Within r²SCAN, AuCuN2Ti4 (P-6m2, #187) is found to have a Re εr at 633 nm wavelength of 0.74 and an imaginary part of the dielectric function at 633 nm of 18.
Within r²SCAN, Ca2Pd5Bi (I4mm) is found to have an average QTAIM atomic volume of Ca of 12.2 Å3, an average QTAIM atomic volume of Pd of 20.7 Å3 and an average QTAIM atomic volume of Bi of 23.5 Å3.
Within r²SCAN+rVV10, AuBiMgTe3 (P2_1/m, #11) is found to have an occupied Te 5s band centre relative to EF of -11.69 eV, a 5p orbital population per Te atom (occupied states) of 4.7 and an occupied Te 5p band centre relative to EF of -3.18 eV.
Within r²SCAN+rVV10, AuNb2Te4 (C2/m, #12) is found to have an enthalpy of formation of -0.37 eV atom⁻¹.
Within r²SCAN+rVV10, BiMg3Sb (P3m1, #156) is found to have a CBM effective mass of 0.20 m_e.
NbPd8Cu2 (C2/m) was studied in r²SCAN, where its Re εr at 633 nm wavelength equals -13 and its imaginary part of the dielectric function at 633 nm equals 32.
Within r²SCAN+rVV10, Cs3Cu3As2 (R-3m) is found to have a m* of holes parallel to the (001) plane of 1.4 m_e and a hole effective mass along c of 1.1 m_e.
FK2O10ScSi4 (I4/m, #87) was studied in r²SCAN, where its 3p orbital population per K atom (occupied states) equals 6.0, its occupied K 3p band center relative to the valence band maximum equals -11.11 eV, its 3d orbital population per Sc atom (occupied states) equals 1.1, its occupied Sc 3d band center relative to the valence band maximum equals -3.00 eV, its 3p orbital population per Si atom (occupied states) equals 0.9 and its occupied Si 3p band center relative to the valence band maximum equals -4.69 eV.
Co3Mg2O8 (P6_3mc, #186) was studied in r²SCAN+U shifted to the HSE06 gap, where its refractive index at 589 nm (E ⊥ c) equals 3.16 and its index of refraction along c at a wavelength of 589 nm equals 2.56.
YAgF4 (Pnma) was studied in r²SCAN, where its E(VB) − E(VB−1) equals 0.00 eV.
F8N4P4 (P2_1/c, #14) was studied in r²SCAN + SOC, where its spin splitting of the valence band equals 0.00 meV, its valence-band spin-splitting coefficient α equals 0.00 eV Å, its spin splitting ΔCB equals 0.00 meV and its k-linear conduction-band spin-splitting coefficient equals 0.00 eV Å.
Within r²SCAN+U, Mg2O6ScU (R3, #146) is found to have an E above hull of 37 meV/atom and a ρ of 5.98 g/cc.